rev-vdW-DF2 predicts that an ordered monolayer of the silanetriol C8H20O3Si (O-H* + R-Si(OH)3 → O-Si(OH)2R* + H2O, R = octyl) on hydroxylated monoclinic ZrO2(-111), with 4.5 bridging OH per nm² (4.51 molecules per nm², 2 per cell) (remark: not checked against measurements; the silanes aren't cross-linked; includes a rearrangement of the surface) has a reaction energy per molecule (from the uncoated surface and the gas, negative if favourable) of -1.60 eV and a reaction energy per area (from the uncoated surface and the gas, negative if favourable) of -7.2 eV/nm².
r2SCAN+rVV10 on rev-vdW-DF2 geometries predicts that an ordered monolayer of the alkyne C10H18 (R-C≡CH → RCC* + ½ H2, R = octyl) on clean RuAl(110) surface (coverage 5.32 molecules nm⁻², 2 per surface cell) (remark: not checked against measurements; r2SCAN+rVV10's magnetism here may be an artefact) has a reaction energy per molecule (from the uncoated surface and the gas, negative if favourable) of -2.87 eV and a work function of the uncoated surface of 4.81 eV.
rev-vdW-DF2 gives an ordered monolayer of the phosphonic acid C6H6F9O3P (R-PO(OH)2 → RPO3H* + H*, R = 1H,1H,2H,2H-perfluorohexyl, H* on a surface anion) on clean AlN(10-10) surface (coverage 2.59 molecules nm⁻², 2 per surface cell) (remark: not checked against measurements; protons moved, so the layer isn't quite the equation's product) a reaction energy per molecule (from the uncoated surface and the gas, negative if favourable) of -6.84 eV and a reaction energy per area (from the uncoated surface and the gas, negative if favourable) of -17.7 eV/nm².
optB88-vdW on rev-vdW-DF2 geometries predicts that an ordered monolayer of the thiol C11H24OS (R-SH → RS* + ½ H2, R = 11-hydroxyundecyl) on bare NiAl(110) (4.33 molecules per nm², 1 per cell) (remark: not checked against measurements) has a reaction energy per molecule (from the uncoated surface and the gas, negative if favourable) of -2.47 eV.